Calculated properties

With r²SCAN, we obtain for Al3AuSr3Si2 [No. 189] a unscreened plasma energy of free electrons of 1.91 eV, a lowest plasmon of 13.19 eV, a sunlight absorbed by an opaque piece of 45 %, a daylight through a 10 nm film of 17 %, a width of hyperbolic range of 0.00 eV and a mean interband ε2 from 800 to 2500 nm of 21.
With r²SCAN, we obtain for Sn2AgMgLa [No. 119] a field gradient Vzz (La) of 4.79 ×10²¹ V/m², a field gradient's asymmetry (La) of 0.00, a quadrupole coupling size (La) of 23.9 MHz, a highest NQR line (La) of 5.11 MHz, a field gradient Vzz (Mg) of -0.67 ×10²¹ V/m² and a field gradient's asymmetry (Mg) of 0.00.
With r²SCAN, we obtain for ZnAl4O7 [C2/c] an electron effective mass of 0.42 electron masses.
Calculations on V2Nb2SrO11 [No. 166] with r²SCAN shifted to the HSE06 gap yield a refractive index at long wavelengths of 2.09, an electronic permittivity of 4.38, a refractive index at 589 nm of 2.17, a birefringence at long wavelengths of 0.010, a birefringence at 589 nm of 0.001 and a Abbe number of 18.
With r²SCAN, we obtain for Pa2SrBa3N6 [No. 12] a r2SCAN gap without the coupling of 0.21 eV.
Calculations on CuNi3Ca2Ge4 [No. 115] with r²SCAN yield an electrons per atom (filled shells, Ni 3d) of 8.9, a band centre from the Fermi level (filled shells, Ni 3d) of -2.04 eV, an electrons per atom (filled shells, Cu 3d) of 9.7, a band centre from the Fermi level (filled shells, Cu 3d) of -3.52 eV, an electrons per atom (filled shells, Ge 4s) of 1.6 and a band centre from the Fermi level (filled shells, Ge 4s) of -8.91 eV.
Calculations on Li2Mg[B6O7(OH)6]2·2H2O [No. 2] with r²SCAN+rVV10 yield a volume of 8.5 Å³ per atom.
With r²SCAN, we obtain for Al2RhTa3C [No. 227] a plasma frequency of 2.62 eV, a rms Fermi velocity of 3.45 ×10⁵ m/s and a resistivity times mean free path of 27.2 ×10⁻¹⁶ Ω m².
Calculations on CdBrCl2 [No. 2] with r²SCAN+rVV10 yield an electron mass (at 6° from b) of 0.56 m_e, an electron mass (at 8° from a) of 3.9 m_e and an electron mass (at 7° from the normal to the ab plane) of 5.8 m_e.
Calculations on the 193Ir Mössbauer spectrum of MgIrPdZn [F-43m] with r²SCAN yield an isomer shift against Ir metal (Ir) of -0.86 mm/s and a quadrupole splitting (Ir) of 0.00 mm/s.
Calculations on AlCoMn2 [No. 99] with r²SCAN yield an interband ε2 (0.5 eV) of 27, an interband ε2 (0.75 eV) of 20, an interband ε2 (1 eV) of 21, an interband ε2 (1.25 eV) of 18, an interband ε2 (1.5 eV) of 20 and an interband ε2 (2 eV) of 18.
Calculations on RbHgPd2F8 [P-1] with r²SCAN yield a hole mass (at 6° from c) of 3.0 m_e and a hole mass (at 7° from a) of 8.6 m_e.
With r²SCAN shifted to the HSE06 gap, we obtain for CoCe2BaS5 [No. 140] a computed onset above band gap of 0.02 eV, an onset of direct absorption at 10 per μm of 2.36 eV, a direct absorption at 589 nm of 0.00 per μm and an efficiency of an ideal solar cell 0.5 μm thick by direct absorption of 15.8 %.
With HSE, we obtain for InGaSeS2 [Cmc21] a computed least direct gap of 2.54 eV and a computed band gap with spin-orbit coupling of 2.37 eV.
With r²SCAN+U shifted to the HSE06 gap, we obtain for LaYTi2O6 [Pmc21] a refractive index at 589 nm (along a) of 2.34, a refractive index at 589 nm (along b) of 2.57 and a refractive index at 589 nm (along c) of 2.62.
Calculations on C12H8CaN2O6 [P21/c] with r²SCAN+rVV10 yield a quadrupole coupling size (N) of 1.97 MHz and a highest NQR line (N) of 1.49 MHz.